Computed values

Task: estimate the GLLB-SC result for orthorhombic ordered Hf₀.₂₅Zr₀.₇₅O₂ [Cmmm] (remark: doubtful).
Answer: effective mass of electrons 0.99 m₀

Q: What does DFT-LDA give for calcite-type GaBO3 [R-3c] (-0.5% uniaxial strain along [1-100])?
A: The effective mass of electrons is 0.62 m₀.